formula & symmetry & functional & formation energy [eV per atom] \\
\hline
MgZn6O7 & R3m & r2SCAN & -1.8 \\